Simulation summary

Crystal	Space group	System	Functional	Strain energy [meV per atom]	Uniaxial stress (tension positive) [GPa]
WMo3Te8	Imm2	-0.75% uniaxial strain along [001]	rVV10	0.493	-0.806